Computed values

clean rutile TiO2(110) surface after O → 2 Br exchange at 0.9 O sites per nm², simulation cell with a 1.15 nm² cross-section parallel to the surface | rev-vdW-DF2//r2SCAN+rVV10 (remark: a rebuilt layer, which a real surface needn't reach; sensitive to the slab's thickness) | shift of the vacuum level from the unmodified surface, relative to the potential deep in the slab 0.33 eV
initially bare Si0.5Ge0.5(100), with buckled dimers (p(2×2)), after adsorbing 16.3 F per nm², simulation cell with a 1.23 nm² cross-section parallel to the surface | r2SCAN+rVV10 (remark: a rebuilt layer, which a real surface needn't reach; one random arrangement of the alloy; this method missed its lab check on level shifts) | shift of the vacuum level from the unmodified surface, relative to the potential deep in the slab 1.14 eV
hydroxylated (010) face of beta-Ga2O3, originally bearing 5.8 terminal and 5.8 bridging OH per square nanometer, of which 0.7 per square nanometer are replaced by bromine, simulation cell with a 1.37 nm² cross-section parallel to the surface | HSE06//r2SCAN+rVV10 | shift of the vacuum level from the unmodified surface, relative to the potential deep in the slab 0.33 eV
initially bare amorphous InGaZnO4, after adsorbing 7.7 HCl per nm², 1.16 nm² cell | rev-vdW-DF2//r2SCAN+rVV10 (remark: a rebuilt layer, which a real surface needn't reach; one patch of a glass that a learned potential made) | shift of the vacuum level from the unmodified surface, relative to the potential deep in the slab 0.00 eV